DFT results

Li5TaO5 (C2/m); r2SCAN meta-GGA; shear modulus: 75 GPa; Young's modulus: 184 GPa
half-Heusler TaRuSb; r2SCAN meta-GGA; shear modulus: 78 GPa; Young's modulus: 206 GPa
MnCu₄Sn (F4̄3m); r2SCAN meta-GGA; shear modulus: 63 GPa; Young's modulus: 163 GPa
pseudobrookite-type Sc₂TiO₅; r2SCAN+U+rVV10; shear modulus: 69 GPa; Young's modulus: 184 GPa
La₄P₃S (Cmmm); r2SCAN+rVV10; shear modulus: 48 GPa; Young's modulus: 121 GPa
Ag₃CuIn₄Te₈ (P4̄); r2SCAN+rVV10; shear modulus: 15 GPa; Young's modulus: 41 GPa
CuSn₂Sb₃ (Cc); r2SCAN+rVV10; shear modulus: 24 GPa; Young's modulus: 63 GPa
Cu₂CdSiTe₂Se₂ (Fmm2); r2SCAN meta-GGA; shear modulus: 24 GPa; Young's modulus: 64 GPa
CeHf₇O₁₆ (P1); r2SCAN meta-GGA; shear modulus: 105 GPa; Young's modulus: 270 GPa
Fe2TiO5 (C2/c); r2SCAN meta-GGA; shear modulus: 87 GPa; Young's modulus: 228 GPa
Ca2LaAgF8 (I4/mmm); r2SCAN+rVV10; shear modulus: 33 GPa; Young's modulus: 87 GPa
Zr₃WN₆ (Ia3̄); r2SCAN meta-GGA; shear modulus: 121 GPa; Young's modulus: 309 GPa
Mg2SnS4 (Pnma); r2SCAN+rVV10; shear modulus: 29 GPa; Young's modulus: 75 GPa
Cu₂Ni₃Se₈ (R3̄m); r2SCAN meta-GGA; shear modulus: 11 GPa; Young's modulus: 33 GPa
Sb2OSeS (C2/m); r2SCAN+rVV10; shear modulus: 20 GPa; Young's modulus: 49 GPa
Ga₂CrTe₄ (P3̄m1); r2SCAN meta-GGA; shear modulus: 11 GPa; Young's modulus: 29 GPa
AlVSe₂O₈ (P2₁/c); r2SCAN+U+rVV10; shear modulus: 31 GPa; Young's modulus: 76 GPa
SnTe₂ (I4̄2d); r2SCAN meta-GGA; shear modulus: 7 GPa; Young's modulus: 18 GPa
Ba₃Ga₄O₉ (P1̄); r2SCAN+rVV10; shear modulus: 26 GPa; Young's modulus: 71 GPa
La₂CdIn₅ (P4/mmm); r2SCAN+rVV10; shear modulus: 37 GPa; Young's modulus: 91 GPa
LuBi₃O₆ (R3̄); r2SCAN meta-GGA; shear modulus: 35 GPa; Young's modulus: 87 GPa
Sc₄AsS₃ (I4/mmm); r2SCAN meta-GGA; shear modulus: 62 GPa; Young's modulus: 154 GPa
LaZrIr (P4/nmm); r2SCAN meta-GGA; shear modulus: 20 GPa; Young's modulus: 57 GPa
IrCu₃ (R3̄m); r2SCAN meta-GGA; shear modulus: 86 GPa; Young's modulus: 227 GPa
Sr₂CaBN₃ (P4/mmm); r2SCAN meta-GGA; shear modulus: 27 GPa; Young's modulus: 73 GPa
Ca2LaGa4 (Immm); r2SCAN meta-GGA; shear modulus: 37 GPa; Young's modulus: 89 GPa
La2BiO2 (I4/mmm); r2SCAN+rVV10; shear modulus: 34 GPa; Young's modulus: 87 GPa
ErNiGa4 (Cmcm); DFT (PBEsol); shear modulus: 52 GPa; Young's modulus: 133 GPa
GeSe₂ (P3̄m1); r2SCAN+rVV10; shear modulus: 22 GPa; Young's modulus: 56 GPa; vs measured: GeSe2 (amorphous): shear modulus = 11 GPa, Young's modulus = 27.5 GPa
Ba₂VCl₆ (P2₁/c); r2SCAN meta-GGA; shear modulus: 12 GPa; Young's modulus: 31 GPa
TiVO₄ (Amm2); r2SCAN+U; shear modulus: 107 GPa; Young's modulus: 272 GPa
Ca₃YZn₄ (P4/mmm); r2SCAN meta-GGA; shear modulus: 29 GPa; Young's modulus: 70 GPa